boron nitride (BN) (F-43m, No. 216), point defect Ni_B, charge -1, spin 1, about Cs symmetry, nucleus: B with 4 N at 1.49 to 1.59 Å, 2.56 Å from the atom with the most spin | hybrid DFT (HSE06) (remark: in a test radical the isotropic part was over 25% off the all-electron value) | principal ¹¹B hyperfine value (smallest in size) 2.48 MHz | principal ¹¹B hyperfine value (middle in size) 2.72 MHz | principal ¹¹B hyperfine value (largest in size) 6.53 MHz | core-polarization part of the isotropic ¹¹B hyperfine coupling -0.14 MHz